First-principles data

At the r²SCAN-D4//ωB97X-D3(BJ) level, gas-phase GeCl2⁺ production via e⁻ + GeCl2(PH3) → GeCl2⁺ + PH3 + 2e⁻ (remark: not checked against measurements) shows a thermodynamic threshold (T = 0 K) of 10.44 eV.
According to PBEsol ΔSCF on r²SCAN+rVV10 geometries, a surface O atom (bonded to 3 Hf; 4.6 Å below the adsorbate-free surface's top heavy atom; one of 3 alike) beside reacted F2 (split into 2 × F (on Hf)) on monoclinic HfO2(-111) fluorinated to 18.3 F atoms/nm² (at a coverage of 0.76/nm²) (remark: its lab check passed, but had no case like this; the surface is metastable, as it has a lower form; other products may be lower) has an O 1s core-electron binding energy (CEBE) from the adsorbate-free substrate's vacuum level on a scale anchored to one measured line of 537.39 eV and an O 1s binding energy shift relative to the substrate peak of -0.44 eV.
According to rev-vdW-DF2//r²SCAN+rVV10, the reaction HfCl4 → HfCl3* + Cl* (dissociative adsorption) on GaN(10-10) surface, no adsorbates or surface termination groups (0.99 nm² slab cell) (remark: r2SCAN+rVV10 missed its lab check on barriers) has a barrier height referenced to the adsorbed state of 0.28 eV, a transition state energy with respect to the isolated reactants of -3.14 eV and a reverse barrier height Eb,rev of 0.03 eV.
According to r²SCAN-D4//PBE0-D3(BJ), the gas-phase reaction Ir(Me-amd)(cod) → Ir(cod) + Me-amd (Me-amd: N,N'-dimethylacetamidinato, cod: 1,5-cyclooctadiene) (remark: not checked against measurements) has a bond dissociation enthalpy at 298 K of 443.7 kJ/mol.
According to HSE06 on r²SCAN geometries, a Zn atom (neighbours O at 1.99, 2.00, 2.01 and 2.04 Å; H at 1.70 Å; nearest metal Zn at 3.02 Å; 1.7 Å from the defect) at interstitial H (charge 0; as H on metal; nearest metals Zn at 1.7 Å, Zn at 1.7 Å, Zn at 3.3 Å, Ga at 3.4 Å and In at 3.5 Å) in amorphous oxide with a metal composition of In:Ga:Zn = 1:1:4 (remark: a learned potential made the glass; the structure isn't a minimum in HSE06; this form is never the stable one in HSE06) has a s contribution to the local spin moment in the PAW sphere of -0.017 electrons, a p contribution to the atom's net spin in its projector augmented-wave (PAW) sphere of -0.005 electrons and an atomic d spin population ρd within the PAW radius of 0.092 electrons.
According to optB86b-vdW, AbA-BcB-AbA-stacked 3-layer MoS2 (stacking listed bottom to top, anions in uppercase) (remark: not checked against measurements) has a VBM energy with the top-side vacuum level set to zero of -5.526 eV and an energy of the conduction band bottom with the top-side vacuum level set to zero of -4.423 eV.
According to RPBE//rev-vdW-DF2, cyclo[CH(SiH)CHCHCHCH](ads) → cyclo[CH(Si)CHCHCHCH](ads) + H(ads) on the Ni-terminated (100) surface of δ-Ni2Si, indexed with b < a < c has an energy barrier for the surface reaction from the adsorbed initial state of 0.04 eV.
At the rev-vdW-DF2 level, the reaction cyclo[C(CH2CH3)CCHCHCH]* → cyclo[C(CHCH3)CCHCHCH]* + H* on Ru(10-15) (remark: this method missed its lab check) shows an energy barrier for the surface reaction from the adsorbed initial state of 0.44 eV.